crystal	space group	theory	result
CaYCo₄Ge₄ (calcium yttrium cobalt germanide)	P4/mmm	r²SCAN	mean Bader charge (Ca) 1.39 e; mean Bader charge (Y) 1.73 e; mean Bader charge (Co) -0.24 e; mean Bader charge (Ge) -0.54 e
intermetallic La₅NiIn₂	Pbam	r²SCAN	mean Bader charge (La) 1.05 e; mean Bader charge (Ni) -1.76 e; mean Bader charge (In) -1.73 e
intermetallic Sc₄MoRu₅	P4/mmm	r²SCAN	mean Bader charge (Sc) 1.48 e; mean Bader charge (Mo) 0.72 e; mean Bader charge (Ru) -1.33 e
Hf₂PtP (hafnium platinum phosphide)	P2₁/m	r²SCAN	mean Bader charge (Hf) 1.74 e; mean Bader charge (Pt) -2.00 e; mean Bader charge (P) -1.47 e
CaY5N6	C2/m	r²SCAN	mean Bader charge (Ca) 1.44 e; mean Bader charge (Y) 1.97 e; mean Bader charge (N) -1.88 e
ordered Hf₀.₅Ti₀.₅V₂	F-43m	r²SCAN	mean Bader charge (Hf) 0.94 e; mean Bader charge (Ti) 1.10 e; mean Bader charge (V) -0.51 e
BaZnFeF₇ (barium zinc iron fluoride)	P2₁/c	r2SCAN+U	mean Bader charge (Ba) 1.77 e; mean Bader charge (Zn) 1.52 e; mean Bader charge (Fe) 2.13 e; mean Bader charge (F) -0.77 e
BaPd₂GeSe₄	I-42m	r2SCAN+rVV10	mean Bader charge (Ba) 1.44 e; mean Bader charge (Pd) 0.08 e; mean Bader charge (Ge) 0.93 e; mean Bader charge (Se) -0.63 e